DFT results

Calculations on CoCl3 (P3212) with r²SCAN+rVV10 (remark: doubtful: the cells may differ in a second way, such as a distortion that only some of them made, so their differences needn't come from the stated change) yield a cell volume per atom of 20.3 A^3/atom.
With PBE, we obtain for SrCaCo2O4 (I4/mmm) (-0.75% biaxial strain in the (110) plane) an ε_zz (z normal to the (110) plane) of 0.591 %.